DFT results

formula & symmetry & system & method & remark & result \\
\hline
a-Ga2O3 & - & O vacancy (charge +1; the missing O was bonded to 4 Ga; nearest metals Ga at 1.8 Å, Ga at 2.2 Å, Ga at 2.2 Å, Ga at 2.3 Å and Ga at 3.4 Å) & HSE06 on r2SCAN geometries & not checked against measurements; a learned potential made the glass; this form is never the stable one in HSE06 & root-mean-square width of the entire electron spin resonance spectrum arising from indium, gallium and hydrogen hyperfine interactions 120.5 mT; rms width of the whole ESR spectrum from In, Ga and H hyperfine coupling with the dominant nucleus omitted 3.5 mT; effective fraction of the ~180-atom cell over which the spin is delocalised (participation ratio) 0.023 \\
Ru & P6_3/mmc, hexagonal & palladium on a ruthenium site at a coherent twin boundary (CTB) on (10-12) & PBEsol on r2SCAN geometries & not checked against measurements & ΔE_seg (smaller-volume site in the fault plane, negative = segregation favored) 0.062 eV; segregation energy at the lowest-energy site near the fault (negative = bound) -0.258 eV \\
isolated Ar⁰–Tc⁰ atom pair & - & lowest state found, E(AB) − E(A) − E(B) & scalar-relativistic Hartree-Fock & not checked against measurements & interaction potential at an internuclear distance of 1.2 Å 57.08 eV; interaction potential at an internuclear distance of 1.3 Å 39.71 eV; interaction potential at an internuclear distance of 1.4 Å 28.08 eV; interaction potential at an internuclear distance of 1.5 Å 20.10 eV; interaction potential at an internuclear distance of 1.6 Å 14.58 eV; interaction potential at an internuclear distance of 1.8 Å 7.479 eV \\
interstitial molecular N2 in amorphous In-Ga-Zn-O with In:Ga:Zn of 1:4:1 & - & E_C − E_F = 0 eV, reference: N2(g) & HISS & a learned potential made the glass; not checked against measurements; without dispersion & std. dev. of E_form over sites bordering voids at charge 0 0.52 eV \\
single I_Al defect 2.9 Å beneath the Al-terminated NiAl(100) surface & - & - & rev-vdW-DF2 & this method missed its lab check on pure metals & seg. energy (ref. like site at depth 5.7 Å, negative favors this site) -0.30 eV \\
amorphous oxide with a metal composition of In:Ga:Zn = 5:1:3 & - & O atom (bonded to 2 In and 2 Zn; 3.59 Å from the defect) at interstitial H (charge +1; as a hydroxyl; nearest metals Zn at 2.2 Å, Ga at 2.5 Å, In at 2.7 Å, In at 2.7 Å and In at 2.7 Å) & LAK on r2SCAN geometries & such values missed their lab check; a learned potential made the glass; the structure isn't a minimum in HSE06 & C_Q (e²qQ/h) of ¹⁷O -1.78 MHz \\
gaseous WSCl4 & - & name: tetrachlorosulfidotungsten & binary-encounter-Bethe (BEB) theory on Hartree-Fock orbitals with an ωB97M-V threshold & not checked against measurements; Hartree-Fock's electronic state may differ from DFT's & total ionisation cross section σ_ion for 100 eV electrons 18.3 Å²; total ionisation cross section σ_ion for 200 eV electrons 14.3 Å²; total ionisation cross section σ_ion for 500 eV electrons 8.25 Å²; total ionisation cross section σ_ion for 1000 eV electrons 4.96 Å² \\
TiAl3 & I4/mmm & In migration by the vacancy mechanism, on Al's site, paired with a vacancy of Al & optB86b-vdW on r2SCAN geometries & not checked against measurements; an upper bound; activation energies built on it missed their lab check & E_m in the (001) plane 0.74 eV; upper bound on the migration barrier for three-dimensional diffusion 1.27 eV; maximum saddle-point energy of the dopant-moving jumps, with the lowest dopant–vacancy pair as zero 0.57 eV \\
an isolated pair of neutral Li and Zr atoms & - & lowest electronic state found, relative to the separate atoms & scalar-relativistic LDA & not checked against measurements & interaction potential at an internuclear distance of 2.4 Å -1.244 eV \\
OH-terminated amorphous SiO2 (4.1 OH nm⁻²) & - & reaction O-H* + Ru(tmm)(CO)3 → O-Ru(CO)3(tmm·H)* (Ru(tmm)(CO)3 = tricarbonyl(trimethylenemethane)ruthenium) at a full inhibitor layer of (dimethylamino)trimethylsilane (bound by SiMe3(NMe2) + H* → SiC3H9* + C2H7N; 2.8 per nm²), less one molecule per cell,, 1.45 nm² supercell, gas pressure 10 Pa & transition-state theory on r2SCAN+rVV10 & not checked against measurements; one patch of a glass that a learned potential made; the product can fall back, so it assumes a further step that takes 1 s; the slab has a lower form; with estimated vibrations & log10(r_net / s⁻¹) per site at 150 °C, competing reactions neglected -13.8; log10(r_net / s⁻¹) per site at 250 °C, competing reactions neglected -13.3; log10(r_net / s⁻¹) per site at 350 °C, competing reactions neglected -13.4 \\
gaseous BH2OC(CF3)(CHC(CF3)(O)) & - & - & PBE0-D3(BJ) & - & C-H interatomic distance 1.08 Å; C-F interatomic distance 1.33 Å \\
cyclo[CH(SiI)CHCHCHCH](a) → Cp(a) + SiI(a) step on a CoSi(100) slab with mixed Co–Si termination & - & - & r2SCAN+rVV10//rev-vdW-DF2 & the same calculation in rev-vdW-DF2 missed its lab check; the slab's lower magnetic state isn't used & activation energy (E_a) relative to the adsorbed reactant state 1.03 eV \\
Mo interstitial in a-Ni60Nb40 & - & initially placed in the largest voids and relaxed, averaged over sites & DFT (r2SCAN) & not checked against measurements; a learned potential made the glass & formation energy in the Mo-rich limit (bulk Mo reference) 0.81 eV \\
amorphous oxide with a metal composition of In:Ga:Zn = 1:3:2 & - & O atom (of a hydroxyl; neighbours Ga at 1.89 Å (which has 4 O), Zn at 2.10 Å (4 O); H at 0.970 Å; 0.97 Å from the defect) at interstitial H (charge +1; as a hydroxyl; nearest metals Ga at 2.3 Å, Zn at 2.4 Å, Ga at 3.3 Å, Zn at 3.3 Å and Zn at 3.4 Å), 1 eV line broadening, absolute energy scale set by the measured peak of ZnO & r2SCAN with a full core hole & not checked against measurements; a learned potential made the glass & σ_peak (O K-edge absorption, 1st of 2 peaks) 1.89 Mb; O K-edge XAS peak cross-section (peak 2 of 2) 0.49 Mb \\
a-InGaZnO4 & - & O atom (bonded to 1 In and 2 Zn at 1.89 to 2.03 Å), quenched structure 4, no defects & r2SCAN with semicore states & such values missed their lab check; a learned potential made the glass & C_Q (e²qQ/h) of ¹⁷O 5.45 MHz \\
Al3Sc(111) slab with Al/Sc termination and a CHC adsorbate layer & - & 1.16 nm² surface supercell & rev-vdW-DF2 & the surface itself rearranges; may be far too high, as forms that rebuild the surface were set aside & surface work function at 10.3 adsorbates/nm² 3.58 eV \\
Al & Fm-3m, cubic & zinc on an aluminum site at a coherent twin boundary (CTB) on (111) & r2SCAN (VASP) & not checked against measurements & E_seg at the site nearest the fault plane, negative for binding -0.002 eV; segregation energy at the lowest-energy site near the fault (negative = bound) -0.007 eV \\
h-BN & P63/mmc & vacancy of B, at the measured lattice, charge -3 & DFT (r2SCAN) & - & Q_N (Bader, single atom at r = 1.8 Å from the defect centre) -2.19 e; avg. Bader charge (2 N sites, 1.9 Å from defect center) -2.18 e; avg. Bader charge (4 B sites, 2.5 Å from defect center) 2.22 e; avg. Bader charge (2 B sites, 2.6 Å from defect center) 2.21 e; avg. Bader charge (3 N sites, 2.8 Å from defect center) -2.21 e; Q_B (Bader, single atom at r = 2.8 Å from the defect centre) 2.24 e \\
gas-phase dissociative ionization e⁻ + GaCl2(dmae) → GaCl(dmae) + Cl⁺ + 2 e⁻ & - & dmae: 2-dimethylaminoethoxo & B2GP-PLYP-D3(BJ)//ωB97X-D3(BJ) & not checked against measurements & thermochemical threshold at 0 K 17.45 eV \\
wet-etch reaction in which liquid water breaks the Si-Si bond of silicon modeled as a Si(OH)3-SiH3 cluster & - & microsolvated by 3 additional waters, in pure water, associative channel & ωB97M-V/C-PCM//B3LYP-D4 & this method missed its lab check & maximum Gibbs energy rise from the reactants or any minimum to a later transition state at 25 °C 103.9 kJ mol⁻¹; log10 of the pseudo-first-order Eyring rate constant per bond in s⁻¹ at 25 °C in pure water -5.4 \\
the gas-phase ion-pair formation e⁻ + CF2Cl → CFCl⁺ + F⁻ + e⁻ & - & - & B2GP-PLYP-D3(BJ)//ωB97X-D3(BJ) & not checked against measurements & thermochemical threshold at 0 K 10.63 eV \\
bare Co(0001) & - & reaction Ru(EtCp)2 → C14H17Ru* + H* (by C-H scission; Ru(EtCp)2 = bis(ethylcyclopentadienyl)ruthenium) at a full inhibitor layer of 3-hexyne (bound by hexyne → C6H9* + ½ H2; 3.4 per nm²), 1.47 nm² cell & r2SCAN+rVV10 & an unconfirmed saddle & Bader charge of the reacting Co atom at the transition state 0.15 e; Bader charge of the reacting C atom at the transition state -0.17 e; Bader charge of the reacting H atom at the transition state -0.16 e \\
W(110) (clean surface) & - & (cyclopentadienyl)tris(dimethylamido)hafnium adsorbed on a full inhibitor layer of benzenethiol (bound by PhSH → C6H5* + S* + ½ H2; 2.0 per nm²), less one molecule per cell,, 1.48 nm² surface unit cell & transition-state theory on rev-vdW-DF2//r2SCAN+rVV10 & not checked against measurements; with estimated vibrations & Arrhenius desorption activation energy of the intact molecule at 250 °C 1.51 eV; log10 k_des (k_des in s⁻¹) for desorption of the intact molecule at 150 °C 6.0; log10 k_des (k_des in s⁻¹) for desorption of the intact molecule at 250 °C 9.5; log10 k_des (k_des in s⁻¹) for desorption of the intact molecule at 350 °C 11.8 \\
polar Pca2₁ ZrO2 with cation-site fractions of 3.12% Y and 3.12% Ta & - & fully relaxed, single Zr30YTaO64 SQS & DFT (r2SCAN) & not checked against measurements & cell length a 5.290 Å; unit-cell edge b 5.076 Å; cell length c 5.102 Å \\